{"formula": "Sc4ZrTi6Mn5P8", "sg": "Cmm2", "xc": "r²SCAN", "remark": "doubtful", "enthalpy of formation [eV/atom]": -1.07}
{"formula": "ordered PbS0.8Se0.2", "sg": "I4/m, no. 87", "xc": "r²SCAN", "enthalpy of formation [eV/atom]": -0.67}
{"formula": "Sc2Se3", "sg": "Pnma", "xc": "r²SCAN", "enthalpy of formation [eV/atom]": -1.84}
{"formula": "C2Mo2Ta", "sg": "P4/mbm, no. 127", "xc": "HSE06", "remark": "doubtful: it includes the strain energy of another functional's geometry", "enthalpy of formation [eV/atom]": 0.21}
{"formula": "AuCu2InSn4", "sg": "P-3m1, no. 164", "xc": "HSE06", "remark": "doubtful: it includes the strain energy of another functional's geometry", "enthalpy of formation [eV/atom]": -0.01}
{"formula": "ordered Sc2PSe0.5S0.5", "sg": "C2/c, no. 15", "xc": "r2SCAN+rVV10", "remark": "doubtful: it includes the strain energy of another functional's geometry", "enthalpy of formation [eV/atom]": -1.96}
{"formula": "AgBr3Cs", "sg": "I4/mmm, no. 139", "xc": "PBEsol", "enthalpy of formation [eV/atom]": -1.08}
{"formula": "CdPb2STe2", "sg": "P-3m1, no. 164", "xc": "HSE06", "enthalpy of formation [eV/atom]": -0.47}
{"formula": "Ag2AuBa3Mg6Pt3", "sg": "Fmm2, no. 42", "xc": "r²SCAN", "enthalpy of formation [eV/atom]": -0.59}
{"formula": "HfTi2O", "sg": "Cmmm", "xc": "PBEsol", "enthalpy of formation [eV/atom]": -1.52}
{"formula": "Ba2HgO3", "sg": "C2/c, no. 15", "xc": "PBEsol", "enthalpy of formation [eV/atom]": -1.93}
{"formula": "SrCa3Ag3Pd", "sg": "Pmm2", "xc": "SOGGA", "remark": "doubtful: it includes the strain energy of another functional's geometry", "enthalpy of formation [eV/atom]": -0.27}
{"formula": "CaClInO2", "sg": "C2/m, no. 12", "xc": "HSE06", "enthalpy of formation [eV/atom]": -2.19}
{"formula": "Ga3N2P", "sg": "C2", "xc": "WC", "remark": "doubtful: it includes the strain energy of another functional's geometry", "enthalpy of formation [eV/atom]": -0.32}
{"formula": "Ga6LaNiPt3", "sg": "P-6m2, no. 187", "xc": "HSE06", "enthalpy of formation [eV/atom]": -0.83}
{"formula": "O12Se3W", "sg": "C2, no. 5", "xc": "r²SCAN", "enthalpy of formation [eV/atom]": -0.66}